Relaxed structures from a DFT study of an As dangling bond (backed by two Ga and one Al) near the interface of Al2O3 on As-terminated GaAs(001)

They can include metastable forms and reference structures, such as a clean host or a free molecule. Learned potentials proposed many of the starting structures, and made any amorphous part.

A reaction's end (Al56As56Ga48H6O79), relaxed in r2SCAN:
245
Lattice="11.3358 0 0 0 11.3358 0 -0.0883 -0.3394 31.3893" pbc="T T T"
As 3.596 3.569 0.29
As 1.093 6.556 0.267
As 0.768 0.444 0.375
As 9.336 3.436 0.354
H 0.025 5.529 0.549
As 7.178 7.224 0.479
As 10.234 10.039 0.554
As 4.737 10.193 0.752
As 6.465 0.601 0.966
Ga 8.334 5.356 1.62
Ga 2.627 5.3 1.713
Ga 11.044 2.487 1.814
Ga 5.275 2.682 1.811
Ga 11.304 8.072 1.806
Ga 2.638 11.054 1.909
Ga 5.652 8.22 1.996
Ga 8.464 10.909 2.094
As 6.925 3.948 3.144
As 1.241 3.871 3.196
As 4.083 6.735 3.167
As 9.754 6.727 3.172
As 4.018 1.171 3.331
As 1.339 9.497 3.276
As 9.797 1.104 3.39
As 7.023 9.543 3.497
Ga 5.521 5.342 4.601
Ga 11.169 5.306 4.599
Ga 2.613 2.546 4.736
Ga 8.302 2.558 4.675
Ga 2.73 8.087 4.693
Ga 11.249 10.948 4.699
Ga 5.505 11.049 4.715
Ga 8.446 8.066 4.767
As 1.279 1.054 6.127
As 6.943 1.11 6.104
As 4.113 3.947 6.071
As 9.77 3.927 6.077
As 1.277 6.686 6.064
As 6.943 6.691 6.101
As 9.838 9.547 6.119
As 4.117 9.565 6.085
Ga 5.525 2.53 7.498
Ga 11.183 2.484 7.498
Ga 2.708 5.327 7.516
Ga 8.37 5.308 7.526
Ga 11.249 8.124 7.505
Ga 5.555 8.164 7.493
Ga 2.72 10.981 7.527
Ga 8.39 10.994 7.49
As 4.149 1.083 8.909
As 9.795 1.065 8.924
As 1.291 3.886 8.909
As 6.958 3.898 8.931
As 9.81 6.734 8.907
As 4.137 6.757 8.912
As 1.314 9.539 8.919
As 6.982 9.571 8.905
Ga 2.729 2.486 10.331
Ga 8.381 2.484 10.34
Ga 11.215 5.309 10.32
Ga 5.568 5.353 10.323
Ga 8.404 8.149 10.324
Ga 5.591 11.02 10.32
Ga 11.222 10.95 10.316
Ga 2.735 8.155 10.354
As 1.321 1.025 11.699
As 4.162 3.938 11.719
As 9.767 3.938 11.738
As 1.318 6.698 11.736
As 4.171 9.604 11.715
As 7.016 1.06 11.775
As 7.01 6.733 11.755
As 9.801 9.551 11.754
Ga 11.19 2.446 13.027
Ga 5.626 2.568 13.118
Ga 11.204 8.081 13.129
Ga 5.619 8.217 13.102
Ga 2.745 5.309 13.182
Ga 2.773 11.004 13.161
Ga 8.433 10.972 13.229
Ga 8.383 5.327 13.261
As 1.309 3.758 14.441
As 9.901 1.082 14.548
As 4.207 1.188 14.495
As 4.236 6.806 14.519
As 1.331 9.485 14.473
As 6.987 9.532 14.629
As 6.98 3.882 14.696
As 9.857 6.717 14.673
Ga 11.186 5.026 15.907
Ga 2.782 8.175 15.936
Ga 0.069 10.973 15.909
Ga 5.622 11.135 15.906
Ga 2.75 2.494 16.002
Ga 5.444 5.305 16.039
Ga 8.492 2.426 16.082
Ga 8.504 8.216 16.127
As 1.866 6.062 17.019
As 9.54 10.141 17.143
As 3.673 10.196 17.151
As 1.816 0.603 17.403
As 3.65 4.344 17.447
As 7.013 1.017 17.54
As 10.11 3.558 17.493
As 7.051 6.659 17.493
H 5.915 2.102 17.723
H 1.36 6.281 18.431
Al 8.72 5.199 18.584
Al 10.072 9.837 19.397
Al 4.28 10.255 19.486
O 9.785 6.102 19.659
Al 6.439 7.389 19.705
O 10.947 8.324 19.918
O 5.112 8.726 19.986
O 5.345 0.279 20.078
O 8.444 10.132 20.104
O 2.774 1.987 20.236
O 8.224 4.346 20.154
O 2.285 7.484 20.194
O 2.616 10.305 20.157
Al 7.306 0.127 20.275
Al 1.522 0.566 20.381
O 5.532 3.242 20.399
O 5.177 6.249 20.429
Al 1.238 9.064 20.358
O 0.105 10.645 20.386
O 8.299 1.602 20.542
Al 4.489 1.794 20.549
O 0.305 1.959 20.601
O 0.405 4.625 20.596
Al 3.987 7.543 20.672
Al 7.295 3.068 20.813
O 2.897 4.678 20.791
Al 1.599 5.905 20.756
O 7.796 7.74 20.758
Al 1.584 3.266 20.92
Al 9.937 4.754 20.907
Al 9.642 7.413 20.885
Al 4.648 4.691 21.114
Al 10.026 1.662 21.276
Al 7.92 9.234 21.834
O 9.744 3.271 22.059
O 9.787 6.058 22.144
O 9.656 8.893 22.108
O 1.117 9.041 22.133
O 7.246 10.919 22.097
O 1.842 0.614 22.25
O 4.462 1.7 22.32
Al 10.985 10.106 22.347
O 3.819 7.712 22.404
O 10.179 0.38 22.462
O 1.386 6.364 22.475
O 7.075 2.914 22.589
O 4.928 4.513 22.825
O 1.546 3.452 22.87
O 4.203 10.235 22.925
Al 3.473 0.385 22.988
Al 2.129 7.906 22.985
O 6.731 8.511 23.125
Al 4.994 8.796 23.233
Al 5.508 2.611 23.423
Al 8.629 3.082 23.431
Al 1.427 1.799 23.529
Al 7.567 0.226 23.725
Al 1.387 5.073 23.688
Al 9.596 5.955 23.873
O 11.263 10.307 24.142
O 8.7 1.544 24.205
O 6.068 0.936 24.344
O 8.578 4.529 24.39
O 8.796 7.405 24.426
Al 10.103 0.384 24.468
O 2.82 1.133 24.465
O 0.04 1.752 24.541
O 2.879 5.616 24.524
O 8.706 10.405 24.524
Al 4.708 5.056 24.557
O 11.171 5.435 24.613
O 2.125 8.468 24.643
Al 6.8 7.666 24.785
O 5.03 3.317 24.934
O 4.978 8.234 24.904
O 6.361 5.934 24.999
Al 9.16 8.886 25.331
Al 0.836 9.502 25.357
Al 3.547 9.005 25.777
Al 7.605 4.959 25.885
O 4.313 10.598 25.936
Al 5.672 0.373 25.977
Al 2.92 0.534 26.147
O 7.591 8.538 26.223
O 10.796 8.726 26.243
Al 0.054 1.936 26.307
Al 2.853 6.05 26.302
O 10.357 0.476 26.43
O 1.968 10.339 26.352
O 4.252 5.047 26.468
Al 10.874 5.194 26.451
Al 4.836 3.397 26.709
O 10.673 3.457 26.738
O 9.027 5.713 26.673
O 4.526 1.527 26.83
O 1.767 1.843 26.787
O 7.036 0.059 26.922
O 1.289 5.569 26.854
O 3.244 7.69 26.947
O 6.658 3.833 26.955
Al 7.705 8.405 27.954
Al 11.148 8.679 28.067
Al 10.338 0.306 28.197
O 10.73 5.408 28.333
O 3.774 3.144 28.424
Al 1.835 2.377 28.513
O 7.379 6.759 28.468
O 9.413 8.746 28.474
Al 6.973 0.147 28.636
O 11.165 1.801 28.603
Al 10.58 3.548 28.613
Al 8.991 5.806 28.621
O 1.079 7.593 28.616
O 0.218 10.35 28.639
Al 4.495 1.406 28.733
Al 6.968 3.571 28.711
Al 2.988 7.711 28.737
O 8.686 3.981 28.834
Al 1.139 5.696 28.767
O 5.17 -0.227 29.005
O 6.302 1.945 28.976
O 8.827 0.082 29.094
O 2.69 0.892 29.075
O 1.08 3.857 29.074
O 2.967 5.887 29.081
O 7.141 9.557 29.22
O 4.84 7.818 29.286
O 5.739 4.817 29.372
O 2.934 9.439 29.368
Al 3.977 4.479 29.637
Al 1.752 10.762 29.551
Al 6.093 6.567 29.7
Al 4.744 9.564 29.745
Al 8.843 9.782 29.87
O 9.54 6.509 30.122
H 8.948 6.938 30.752
H 6.751 0.438 30.901
H 10.281 3.834 30.879

A reaction's end (Al56As56Ga48H6O79), relaxed in r2SCAN:
245
Lattice="11.3358 0 0 0 11.3358 0 -0.0883 -0.3394 31.3893" pbc="T T T"
As 9.88 3.752 0.053
As 3.819 3.724 0.347
As 7.531 7.344 0.318
As 0.821 0.328 0.385
As 1.824 7.198 0.477
As 10.304 9.962 0.586
As 4.852 10.171 0.743
As 6.577 0.602 0.926
Ga 8.621 5.368 1.43
Ga 11.185 2.54 1.658
Ga 5.467 2.714 1.813
Ga 2.817 5.377 1.802
Ga 0.124 8.129 1.944
Ga 5.914 8.223 1.908
Ga 2.758 11.044 1.899
Ga 8.592 10.955 2.097
As 7.143 4.03 3.047
As 1.365 3.902 3.158
As 9.892 6.718 3.157
As 4.314 6.816 3.175
As 4.144 1.211 3.292
As 9.945 1.197 3.31
As 1.481 9.578 3.369
As 7.163 9.578 3.481
Ga 8.454 2.623 4.619
Ga 11.316 5.322 4.593
Ga 5.726 5.376 4.571
Ga 2.758 2.607 4.704
Ga 2.912 8.139 4.71
Ga 8.594 8.104 4.746
Ga 0.03 11.06 4.701
Ga 5.628 11.09 4.685
As 4.272 3.996 6.034
As 1.426 6.721 6.04
As 1.417 1.134 6.124
As 7.081 1.163 6.052
As 9.901 3.964 6.072
As 7.095 6.738 6.097
As 4.262 9.627 6.098
As 9.97 9.605 6.093
Ga 11.305 2.531 7.501
Ga 5.655 2.563 7.467
Ga 8.501 5.344 7.522
Ga 2.844 5.357 7.493
Ga 0.045 8.167 7.474
Ga 5.687 8.2 7.489
Ga 2.836 11.032 7.52
Ga 8.502 11.037 7.462
As 4.267 1.132 8.895
As 9.903 1.102 8.909
As 1.413 3.934 8.9
As 7.07 3.934 8.915
As 4.253 6.793 8.899
As 9.934 6.781 8.889
As 1.424 9.582 8.904
As 7.1 9.618 8.894
Ga 2.832 2.52 10.321
Ga 8.48 2.514 10.329
Ga -0.015 5.346 10.309
Ga 5.668 5.379 10.313
Ga 2.833 8.186 10.338
Ga 8.51 8.183 10.308
Ga -0.021 10.98 10.303
Ga 5.689 11.053 10.308
As 1.408 1.059 11.685
As 4.251 3.972 11.714
As 9.861 3.972 11.725
As 1.407 6.736 11.729
As 7.104 6.766 11.739
As 4.259 9.638 11.701
As 9.889 9.585 11.747
As 7.105 1.094 11.767
Ga 11.266 2.467 13.019
Ga 5.701 2.589 13.114
Ga 11.275 8.105 13.123
Ga 5.696 8.239 13.085
Ga 2.845 11.028 13.148
Ga 2.817 5.334 13.173
Ga 8.505 10.996 13.222
Ga 8.461 5.351 13.251
As 1.371 3.786 14.437
As 9.965 1.107 14.545
As 4.269 1.21 14.487
As 4.303 6.833 14.503
As 1.393 9.512 14.462
As 7.046 9.559 14.62
As 7.047 3.909 14.688
As 9.917 6.746 14.674
Ga 11.234 5.047 15.906
Ga 2.838 8.193 15.92
Ga 0.121 10.989 15.905
Ga 5.666 11.149 15.903
Ga 2.804 2.51 15.995
Ga 5.494 5.326 16.024
Ga 8.54 2.44 16.081
Ga 8.543 8.239 16.127
As 1.922 6.08 17.005
As 3.71 10.209 17.149
As 9.586 10.16 17.143
As 1.859 0.621 17.395
As 3.705 4.362 17.438
As 7.041 1.035 17.539
As 10.137 3.591 17.496
As 7.053 6.694 17.497
H 5.943 2.121 17.708
H 1.435 6.314 18.419
Al 8.692 5.198 18.574
Al 10.03 9.821 19.408
Al 4.234 10.237 19.498
O 9.728 6.095 19.677
Al 6.385 7.372 19.719
O 10.893 8.308 19.949
O 5.055 8.707 20.014
O 5.303 0.264 20.081
O 8.171 4.316 20.129
O 8.394 10.104 20.104
O 2.227 7.471 20.228
O 2.564 10.289 20.166
Al 7.259 0.101 20.275
O 2.715 1.967 20.255
Al 1.468 0.549 20.4
O 5.462 3.219 20.394
O 5.119 6.231 20.442
Al 1.183 9.05 20.388
O 0.053 10.631 20.406
O 8.25 1.575 20.539
Al 4.429 1.766 20.561
O 0.248 1.939 20.59
O 0.341 4.608 20.607
Al 3.932 7.525 20.705
Al 7.231 3.039 20.781
O 2.827 4.662 20.793
Al 1.531 5.89 20.774
O 7.734 7.719 20.787
Al 1.519 3.246 20.929
Al 9.874 4.736 20.906
Al 9.583 7.4 20.908
Al 4.578 4.667 21.107
Al 9.975 1.633 21.265
Al 7.857 9.212 21.854
O 9.682 3.242 22.042
O 9.594 8.882 22.135
O 7.19 10.898 22.1
O 9.721 6.033 22.154
O 1.058 9.031 22.164
O 1.756 0.598 22.274
O 4.382 1.669 22.33
O 3.753 7.685 22.439
Al 10.925 10.098 22.374
O 10.131 0.378 22.482
O 1.304 6.346 22.493
O 6.989 2.86 22.557
O 4.831 4.484 22.825
O 1.461 3.423 22.879
O 4.121 10.218 22.933
Al 3.387 0.367 23.013
Al 2.058 7.881 23.016
O 6.658 8.505 23.152
Al 4.918 8.788 23.264
Al 5.427 2.591 23.418
Al 8.549 3.027 23.381
Al 1.329 1.777 23.562
Al 7.488 0.202 23.733
Al 1.282 5.041 23.694
Al 9.497 5.911 23.876
O 8.617 1.522 24.213
O 11.184 10.295 24.179
O 8.437 4.486 24.301
O 5.991 0.911 24.357
O 8.715 7.375 24.426
Al 10.025 0.378 24.512
O 2.727 1.109 24.491
O 8.63 10.388 24.538
O -0.052 1.762 24.595
Al 4.569 5.03 24.556
O 11.06 5.353 24.62
O 2.752 5.593 24.556
O 2.045 8.444 24.675
Al 6.718 7.643 24.803
O 4.939 3.298 24.929
O 4.911 8.231 24.937
O 6.234 5.911 24.98
Al 9.094 8.863 25.317
Al 0.758 9.481 25.39
Al 7.44 4.845 25.767
Al 3.468 8.981 25.82
Al 5.597 0.345 25.993
O 4.231 10.578 25.958
Al 2.83 0.517 26.18
O 7.552 8.498 26.251
O 10.7 8.715 26.277
Al -0.05 1.948 26.375
Al 2.725 6.03 26.356
O 1.89 10.314 26.384
O 10.268 0.471 26.477
O 4.12 5.004 26.472
Al 10.789 5.133 26.465
O 8.896 5.594 26.52
Al 4.707 3.36 26.708
O 4.444 1.502 26.831
O 1.677 1.831 26.811
O 6.971 0.031 26.933
O 10.549 3.445 26.876
O 6.535 3.795 26.931
O 1.12 5.633 26.885
O 3.174 7.662 26.983
Al 7.688 8.399 27.977
Al 11.093 8.655 28.095
Al 10.287 0.266 28.248
Al 8.775 5.639 28.288
O 10.502 5.536 28.437
O 3.751 3.126 28.451
O 7.404 6.735 28.487
Al 1.69 2.325 28.561
O 9.382 8.597 28.613
O 0.171 10.317 28.648
Al 6.926 0.111 28.65
Al 4.429 1.374 28.733
O 11.127 1.751 28.662
Al 6.815 3.543 28.699
O 1.028 7.61 28.663
O 8.5 3.989 28.825
Al 0.997 5.721 28.845
Al 2.937 7.68 28.791
Al 10.49 3.522 28.862
O 0.988 3.888 28.93
O 5.131 -0.252 29.007
O 2.645 0.851 29.04
O 6.235 1.91 28.984
O 8.78 -0.022 29.131
O 2.875 5.862 29.054
O 7.078 9.51 29.228
O 5.688 4.853 29.348
O 4.829 7.764 29.312
O 2.945 9.423 29.344
Al 1.732 10.707 29.541
Al 3.927 4.508 29.6
Al 6.103 6.56 29.748
Al 4.744 9.526 29.735
Al 8.772 9.683 29.977
H 1.106 2.226 30.658
O 0.613 5.89 30.684
H 6.855 0.451 30.859
H 1.802 2.471 30.859
H 0.074 5.167 31.105

A reaction's end (Al56As56Ga48H6O79), relaxed in r2SCAN:
245
Lattice="11.3358 0 0 0 11.3358 0 -0.0883 -0.3394 31.3893" pbc="T T T"
As 9.758 3.59 0.025
As 7.548 7.318 0.317
As 0.811 0.308 0.36
As 4.135 3.988 0.442
As 1.736 7.091 0.396
As 10.309 9.931 0.583
As 4.857 10.152 0.742
As 6.592 0.565 0.931
Ga 8.658 5.326 1.406
Ga 11.127 2.472 1.659
Ga 2.792 5.413 1.841
Ga 5.535 2.651 1.891
Ga 0.121 8.076 1.906
Ga 5.913 8.19 1.9
Ga 2.748 11.022 1.88
Ga 8.605 10.913 2.097
As 1.351 3.865 3.128
As 7.179 4.016 3.076
As 9.896 6.688 3.151
As 4.312 6.811 3.202
As 4.131 1.179 3.297
As 9.935 1.152 3.337
As 1.474 9.541 3.338
As 7.161 9.547 3.476
Ga 8.466 2.603 4.644
Ga -0.012 5.296 4.581
Ga 5.726 5.357 4.574
Ga 2.747 2.591 4.695
Ga 2.911 8.138 4.714
Ga 8.596 8.075 4.739
Ga 0.043 11.016 4.697
Ga 5.632 11.064 4.687
As 4.268 3.973 6.03
As 1.428 6.702 6.034
As 1.418 1.109 6.118
As 7.081 1.141 6.058
As 9.918 3.947 6.081
As 7.097 6.717 6.099
As 4.261 9.615 6.107
As 9.97 9.576 6.091
Ga 5.652 2.542 7.467
Ga 11.313 2.507 7.504
Ga 2.846 5.34 7.489
Ga 8.506 5.326 7.523
Ga 0.046 8.142 7.473
Ga 5.689 8.182 7.49
Ga 2.838 11.021 7.526
Ga 8.506 11.013 7.462
As 4.267 1.118 8.902
As 9.904 1.083 8.909
As 1.417 3.916 8.901
As 7.071 3.917 8.912
As 4.253 6.775 8.898
As 9.935 6.763 8.893
As 1.423 9.564 8.902
As 7.101 9.6 8.897
Ga 2.834 2.507 10.327
Ga 8.481 2.497 10.326
Ga -0.012 5.328 10.309
Ga 5.671 5.362 10.312
Ga 2.834 8.17 10.336
Ga 8.512 8.167 10.312
Ga -0.019 10.962 10.304
Ga 5.691 11.037 10.31
As 1.408 1.044 11.687
As 4.253 3.959 11.718
As 9.86 3.957 11.724
As 1.407 6.722 11.729
As 7.104 6.75 11.742
As 4.259 9.623 11.701
As 9.89 9.571 11.75
As 7.106 1.081 11.767
Ga 11.266 2.455 13.02
Ga 5.703 2.576 13.116
Ga 11.276 8.091 13.125
Ga 5.696 8.225 13.087
Ga 2.846 11.013 13.149
Ga 2.817 5.323 13.174
Ga 8.506 10.985 13.223
Ga 8.463 5.338 13.252
As 1.37 3.776 14.438
As 9.964 1.098 14.546
As 4.27 1.198 14.487
As 4.299 6.823 14.506
As 1.393 9.5 14.465
As 7.046 9.549 14.62
As 7.047 3.898 14.691
As 9.918 6.735 14.677
Ga 11.235 5.036 15.91
Ga 2.837 8.183 15.926
Ga 0.123 10.982 15.904
Ga 5.664 11.136 15.906
Ga 2.805 2.497 15.992
Ga 5.492 5.317 16.024
Ga 8.54 2.431 16.083
Ga 8.544 8.233 16.127
As 1.925 6.065 17.013
As 9.585 10.157 17.141
As 3.705 10.203 17.154
As 1.858 0.617 17.395
As 3.708 4.346 17.439
As 7.039 1.026 17.541
As 10.13 3.588 17.501
As 7.042 6.698 17.493
H 5.941 2.112 17.709
H 1.436 6.29 18.43
Al 8.684 5.205 18.564
Al 10.03 9.838 19.409
Al 4.227 10.249 19.502
O 9.723 6.109 19.66
Al 6.378 7.385 19.714
O 10.892 8.323 19.948
O 5.052 8.721 20.018
O 5.299 0.272 20.086
O 8.163 4.329 20.124
O 8.393 10.116 20.102
O 2.225 7.491 20.227
O 2.561 10.307 20.182
Al 7.259 0.114 20.267
O 2.71 1.974 20.269
Al 1.467 0.561 20.43
O 5.459 3.22 20.392
O 5.111 6.243 20.433
Al 1.179 9.067 20.396
O 0.049 10.647 20.416
O 8.253 1.586 20.532
Al 4.424 1.769 20.573
O 0.247 1.951 20.594
O 0.337 4.62 20.605
Al 3.929 7.539 20.707
Al 7.23 3.047 20.776
O 2.82 4.674 20.79
Al 1.526 5.906 20.759
O 7.726 7.733 20.783
Al 1.515 3.257 20.935
Al 9.869 4.748 20.892
Al 9.576 7.415 20.892
Al 4.575 4.674 21.09
Al 9.974 1.646 21.267
Al 7.85 9.226 21.85
O 9.68 3.258 22.037
O 9.709 6.051 22.131
O 9.587 8.897 22.133
O 7.19 10.914 22.098
O 1.05 9.05 22.172
O 1.746 0.62 22.305
O 4.375 1.674 22.343
O 3.749 7.704 22.441
Al 10.914 10.117 22.385
O 10.128 0.4 22.494
O 1.297 6.365 22.479
O 6.994 2.859 22.552
O 4.84 4.494 22.805
O 1.456 3.434 22.884
Al 2.053 7.897 23.017
O 4.09 10.234 22.977
Al 3.372 0.391 23.053
O 6.643 8.525 23.15
Al 4.905 8.809 23.273
Al 5.438 2.588 23.415
Al 8.551 3.039 23.379
Al 1.321 1.798 23.599
Al 7.496 0.217 23.731
Al 1.278 5.058 23.672
Al 9.478 5.934 23.845
O 8.616 1.543 24.225
O 11.173 10.309 24.19
O 8.425 4.509 24.284
O 5.994 0.916 24.357
O 8.704 7.394 24.411
Al 10.027 0.403 24.546
O 2.718 1.131 24.534
Al 4.577 5.038 24.524
O 2.767 5.613 24.515
O 8.629 10.406 24.543
O -0.054 1.786 24.64
O 11.041 5.366 24.578
O 2.033 8.44 24.684
Al 6.705 7.668 24.802
O 4.957 3.317 24.914
O 6.223 5.933 24.971
O 4.901 8.26 24.95
Al 9.091 8.877 25.308
Al 0.749 9.488 25.391
Al 7.435 4.867 25.75
Al 3.452 9.017 25.837
Al 5.599 0.357 25.996
O 4.221 10.607 26.011
Al 2.807 0.552 26.247
O 7.548 8.514 26.241
Al 2.741 6.066 26.294
O 10.694 8.71 26.275
Al -0.048 1.973 26.439
Al 10.753 5.148 26.401
O 1.884 10.317 26.383
O 10.265 0.48 26.493
O 4.101 5.004 26.46
O 8.894 5.623 26.5
Al 4.721 3.375 26.69
O 4.471 1.542 26.828
O 1.11 5.663 26.78
O 6.973 0.029 26.935
O 1.675 1.886 26.868
O 10.515 3.483 26.871
O 6.547 3.807 26.911
O 3.167 7.672 26.987
Al 7.678 8.423 27.967
Al 11.078 8.647 28.093
Al 10.285 0.267 28.262
Al 8.784 5.693 28.27
O 10.508 5.642 28.432
O 3.734 3.112 28.512
O 7.397 6.759 28.466
O 11.094 1.778 28.642
Al 1.017 5.729 28.628
O 9.37 8.603 28.609
O 0.17 10.305 28.641
Al 6.938 0.123 28.653
Al 4.443 1.365 28.708
Al 1.699 2.343 28.689
Al 6.837 3.554 28.676
O 1.016 7.585 28.666
O 8.516 4.038 28.805
Al 2.949 7.665 28.807
O 2.684 0.764 28.909
Al 10.449 3.545 28.86
O 0.917 3.968 28.883
O 5.156 -0.246 29.022
O 6.257 1.922 28.968
O 2.851 5.837 29.015
O 8.776 -0.033 29.141
O 7.064 9.503 29.239
O 5.705 4.868 29.286
O 4.827 7.742 29.322
O 2.958 9.395 29.352
Al 1.75 10.687 29.507
Al 3.961 4.528 29.584
Al 6.123 6.558 29.746
Al 4.769 9.518 29.732
Al 8.761 9.67 29.991
O 1.652 2.353 30.601
H 6.835 0.481 30.868
H 0.953 2.966 30.906
H 2.508 2.621 31.142
H 0.658 5.793 31.1

A reaction's end (Al56As56Ga48H6O79), relaxed in r2SCAN:
245
Lattice="11.3358 0 0 0 11.3358 0 -0.0883 -0.3394 31.3893" pbc="T T T"
As 9.893 3.795 0.064
As 3.576 3.597 0.305
As 0.842 0.424 0.371
As 7.379 7.327 0.402
As 1.809 7.215 0.475
As 10.298 10.038 0.576
As 4.809 10.197 0.748
As 6.53 0.633 0.927
Ga 8.546 5.363 1.457
Ga 11.206 2.588 1.645
Ga 5.346 2.733 1.767
Ga 2.77 5.368 1.785
Ga 0.088 8.159 1.921
Ga 2.728 11.082 1.905
Ga 5.812 8.255 1.965
Ga 8.554 10.994 2.088
As 7.06 4.018 3.027
As 9.856 6.742 3.143
As 1.335 3.929 3.188
As 4.247 6.809 3.194
As 4.115 1.223 3.309
As 9.927 1.232 3.287
As 1.443 9.6 3.355
As 7.135 9.605 3.482
Ga 8.41 2.629 4.598
Ga 5.688 5.386 4.574
Ga 11.273 5.351 4.598
Ga 2.73 2.621 4.718
Ga 8.563 8.123 4.74
Ga 2.854 8.153 4.711
Ga -0.01 11.082 4.69
Ga 5.604 11.106 4.696
As 4.242 4.01 6.045
As 1.382 1.144 6.123
As 7.054 1.181 6.059
As 9.853 3.98 6.059
As 1.381 6.74 6.052
As 7.064 6.752 6.09
As 4.226 9.634 6.09
As 9.94 9.623 6.09
Ga 11.267 2.548 7.491
Ga 5.629 2.578 7.474
Ga 2.812 5.375 7.496
Ga 8.467 5.359 7.52
Ga 0.008 8.187 7.481
Ga 5.654 8.212 7.484
Ga 2.805 11.043 7.517
Ga 8.475 11.051 7.463
As 4.24 1.141 8.893
As 9.876 1.117 8.909
As 1.38 3.945 8.895
As 7.045 3.949 8.919
As 4.226 6.807 8.9
As 9.902 6.792 8.89
As 1.397 9.596 8.907
As 7.071 9.628 8.89
Ga 2.804 2.532 10.316
Ga 8.456 2.527 10.33
Ga 5.643 5.393 10.314
Ga 11.295 5.359 10.308
Ga 2.809 8.199 10.339
Ga 8.482 8.195 10.308
Ga 11.292 10.995 10.304
Ga 5.664 11.064 10.307
As 1.388 1.07 11.685
As 4.228 3.981 11.711
As 9.84 3.982 11.726
As 1.386 6.745 11.729
As 7.081 6.777 11.741
As 4.239 9.649 11.703
As 9.867 9.595 11.744
As 7.083 1.104 11.767
Ga 11.247 2.478 13.02
Ga 5.68 2.6 13.113
Ga 11.257 8.117 13.121
Ga 5.677 8.25 13.088
Ga 2.827 11.04 13.149
Ga 2.799 5.344 13.173
Ga 8.487 11.005 13.222
Ga 8.442 5.361 13.25
As 1.357 3.794 14.437
As 9.95 1.113 14.544
As 4.253 1.221 14.49
As 4.288 6.84 14.506
As 1.378 9.521 14.461
As 7.032 9.566 14.622
As 7.031 3.917 14.688
As 9.903 6.754 14.671
Ga 11.222 5.056 15.903
Ga 2.824 8.202 15.919
Ga 0.109 10.997 15.906
Ga 5.656 11.16 15.903
Ga 2.791 2.52 16
Ga 5.483 5.334 16.028
Ga 8.528 2.449 16.078
Ga 8.534 8.245 16.127
As 1.906 6.091 17.005
As 3.703 10.215 17.148
As 9.579 10.163 17.146
As 1.849 0.625 17.4
As 3.69 4.374 17.441
As 7.036 1.041 17.54
As 10.136 3.59 17.49
As 7.06 6.688 17.499
H 5.938 2.126 17.715
H 1.413 6.325 18.417
Al 8.704 5.194 18.581
Al 10.041 9.815 19.406
Al 4.247 10.232 19.494
O 9.744 6.089 19.684
Al 6.401 7.369 19.719
O 10.906 8.303 19.945
O 5.069 8.702 20.007
O 5.317 0.258 20.08
O 8.188 4.313 20.137
O 8.407 10.1 20.106
O 2.732 1.964 20.249
O 2.242 7.462 20.226
O 2.578 10.281 20.16
Al 7.273 0.097 20.28
Al 1.483 0.544 20.387
O 5.482 3.218 20.397
O 5.137 6.227 20.442
Al 1.199 9.042 20.381
O 0.067 10.624 20.403
O 8.264 1.571 20.545
Al 4.448 1.765 20.556
O 0.263 1.935 20.594
O 0.359 4.602 20.608
Al 3.948 7.519 20.699
Al 7.249 3.037 20.792
O 2.847 4.657 20.797
Al 1.55 5.882 20.778
O 7.75 7.713 20.788
Al 1.538 3.241 20.928
Al 9.891 4.73 20.914
Al 9.6 7.393 20.913
Al 4.598 4.665 21.113
Al 9.99 1.63 21.27
Al 7.875 9.206 21.855
O 9.699 3.238 22.052
O 9.612 8.874 22.134
O 7.206 10.891 22.103
O 9.741 6.026 22.164
O 1.077 9.021 22.157
O 1.781 0.587 22.26
O 4.405 1.666 22.325
O 3.772 7.677 22.435
Al 10.945 10.089 22.366
O 10.144 0.366 22.478
O 1.323 6.337 22.497
O 7.013 2.867 22.568
O 4.857 4.482 22.829
O 1.487 3.418 22.878
O 4.151 10.208 22.923
Al 3.413 0.355 22.997
Al 2.078 7.874 23.011
O 6.681 8.495 23.155
Al 4.941 8.774 23.261
Al 5.448 2.585 23.421
Al 8.57 3.028 23.399
Al 1.357 1.767 23.546
Al 7.509 0.194 23.735
Al 1.311 5.034 23.701
Al 9.529 5.904 23.89
O 8.639 1.513 24.212
O 11.209 10.288 24.169
O 8.48 4.478 24.341
O 6.011 0.905 24.352
O 8.741 7.367 24.438
Al 10.047 0.366 24.495
O 2.753 1.096 24.474
O 8.651 10.377 24.538
O -0.03 1.751 24.571
Al 4.607 5.026 24.562
O 11.092 5.348 24.638
O 2.784 5.586 24.556
O 2.066 8.44 24.669
Al 6.743 7.632 24.807
O 4.96 3.289 24.932
O 4.929 8.209 24.933
O 6.275 5.901 24.989
Al 9.112 8.856 25.328
Al 0.781 9.479 25.383
Al 7.483 4.856 25.81
Al 3.49 8.965 25.812
O 4.254 10.562 25.939
Al 5.616 0.334 25.985
Al 2.861 0.502 26.157
Al -0.02 1.93 26.344
O 7.568 8.489 26.259
O 10.725 8.713 26.274
Al 2.761 6.015 26.353
O 1.912 10.31 26.38
O 10.302 0.458 26.464
O 4.166 5.009 26.468
Al 10.819 5.105 26.486
O 8.929 5.606 26.578
Al 4.737 3.356 26.709
O 4.461 1.485 26.823
O 1.705 1.815 26.786
O 6.988 0.026 26.925
O 10.585 3.409 26.88
O 6.557 3.796 26.95
O 1.18 5.561 26.898
O 3.184 7.654 26.98
Al 7.696 8.386 27.988
Al 11.117 8.652 28.088
Al 10.315 0.268 28.233
O 3.776 3.12 28.419
O 10.578 5.451 28.403
Al 8.833 5.66 28.372
Al 1.724 2.31 28.52
O 7.406 6.729 28.519
Al 6.939 0.109 28.641
O 1.035 7.582 28.649
O 9.402 8.597 28.603
Al 4.449 1.372 28.726
O 11.175 1.73 28.673
Al 6.83 3.549 28.718
O 0.186 10.311 28.653
Al 1.047 5.678 28.845
Al 2.94 7.677 28.787
Al 10.53 3.49 28.882
O 8.515 3.996 28.852
O 5.139 -0.26 28.996
O 6.249 1.907 28.984
O 1.046 3.832 29.023
O 8.801 0.006 29.105
O 2.659 0.869 29.067
O 2.902 5.855 29.065
O 7.112 9.526 29.227
O 4.827 7.779 29.304
O 2.93 9.427 29.343
O 5.675 4.832 29.394
Al 3.909 4.467 29.62
Al 1.736 10.726 29.551
Al 4.722 9.534 29.743
Al 6.079 6.555 29.754
Al 8.803 9.724 29.948
H 9.756 6.292 30.176
H 9.09 6.594 30.375
O 0.626 5.879 30.676
H 6.826 0.437 30.858
H 0.127 5.13 31.107
